crystal & symmetry & system & functional & remark & result \\
\hline
Σ53 (950)[001] symmetric tilt grain boundary in bcc Mo & - & - & r²SCAN & this method missed its lab check & GBE (grain boundary energy) 2.230 J/m2; excess volume per unit area 0.25 Å \\
amorphous-phase SiO2 & - & reaction Si-O + HF → Si-F + H-O of one molecule with one Si-O bond, mean value for 3 representative bonds & r2SCAN+rVV10 & barely checked against measurements; a learned potential made the glass; probably about 0.2 eV too low, to judge by coupled cluster on molecules & energy of the transition state with respect to the separated reactants (free molecule and glass) 0.87 eV; E_act with respect to the molecule's most favorable state next to the bond 1.31 eV \\
α-Ga2O3 & R-3c & Mo on Ga's site, charge +3, no free-carrier scattering, 1e20 defects/cm³ & PBEsol (partly with r2SCAN force constants) + T-matrix and Boltzmann transport & the same calculation in r2SCAN missed its lab check on dopants that give free carriers; the defect's scattering is probably a little low; the change in the bonds probably reaches beyond the atoms calculated & in-plane (⊥ c) lattice thermal conductivity at 300 K 12.2 W/mK; lattice contribution to the thermal conductivity in the c direction at 300 K 12.8 W/mK \\
a-In–Ga–Zn–O with cation ratio In:Ga:Zn = 4:1:1 & - & O atom (neighbours In at 2.06 Å (which has 4 O), Ga at 2.14 Å (5 O), In at 2.19 Å (5 O), Zn at 2.28 Å (5 O); 2.59 Å from the defect) at an O vacancy (charge +2; the missing O was bonded to 3 In and 1 Ga; nearest metals In at 2.2 Å, In at 2.4 Å, Ga at 2.6 Å, In at 2.8 Å and In at 3.8 Å) & HSE06 ΔSCF on r2SCAN geometries & not checked against measurements; a learned potential made the glass; without the cell's charged background, about 0.2 eV higher per unit of positive charge & core-electron binding energy shift ΔCEBE of O 1s from the O mean in the defect-free film 0.76 eV \\
Cu_3/Si0.5Ge0.5(100)-(2×1) with each surface dimer atom capped by one H & - & minimum-energy configuration found, non-reacted with the surface & PBEsol & the same calculation in r2SCAN+rVV10 missed its lab check; an atom lies within the surface; includes the cost of raising sunken adatoms to the surface; rests on an intact structure that is metastable against reacting with the surface; the flat form isn't level & energy released per atom when isolated adatoms aggregate into the cluster (positive if exothermic) 0.41 eV; single-atom removal energy, referenced to an isolated adatom on the surface 0.67 eV \\
MgCp2 adsorbed on bare monoclinic HfO2(-111) & - & adsorbed without dissociation, 0.76/nm² & rev-vdW-DF2//r2SCAN+rVV10 & not checked against measurements; partly dissociated, with a bond stretched by over 18% & adsorption energy, defined as E(adsorbate/surface) − E(surface) − E(free adsorbate) -1.90 eV \\
Si_Ga substitutional defect at the 180° DW on (10-10) in wz-GaN & - & IDB* (zigzag) domain wall, total defect charge q = +1, one per 99 Å² of wall area, no bowing or kinks during wall motion & PBEsol on r2SCAN+rVV10 geometries & not checked against measurements & ΔE‡ for motion of the undefected domain wall, same area of wall 3.305 eV \\
free-standing (001) slab of monoclinic (P21/c) HfO2 with 6 cation layers & - & 2×1 cell, bare, doped with 1 La for Hf and 1 interstitial H per 53 Å² cell, dopants in the outermost cation layer & r2SCAN on r2SCAN+rVV10 geometries & the same calculation in r2SCAN+rVV10 missed its lab check & energy of segregation from the slab's innermost layers (negative when energetically favourable) -3.442 eV per La \\
ZrO2 with the monoclinic P21/c structure and dual cation substitution by Y (6.25%) and Ta (6.25%) & - & in-plane lattice fixed to the polar phase's (001) plane at 0% biaxial strain, most stable orientation of this phase, one Zr28Y2Ta2O64 special quasirandom structure & r2SCAN+rVV10 & - & mean Born effective charge on Y atoms 3.99 e; mean Born effective charge on Zr atoms 5.30 e; mean Born effective charge on Ta atoms 6.31 e; mean Born effective charge on O atoms -2.64 e \\
reaction SiCl(OH)3(g) → SiCl(OH)2(g) + OH(g) & - & - & B2GP-PLYP-D3(BJ)//ωB97X-D3(BJ) & not checked against measurements & dissociation energy at 0 K 5.71 eV \\
hydroxylated monoclinic ZrO2(-111), with 2.3 terminal OH, 2.3 bridging OH and 2.3 H2O per nm² & - & reaction O-H* + Hf(NEtMe)4 → O-Hf(NEtMe)3* + HNEtMe (first ligand exchange), 1.33 nm² slab cell & r2SCAN+rVV10 & - & product-state bond length of the newly formed Hf–O bond 2.08 Å \\
antipolar ZrO2 (orthorhombic, Pbca, No. 61) with cation-site occupancies of 3.12% Gd and 3.12% Ga and a compensating O-site vacancy fraction of 1.56% & - & fully relaxed, single Zr30GdGaO63 SQS & LDA & not checked against measurements & ΔE vs. Pca2_1 -11.0 meV per formula unit \\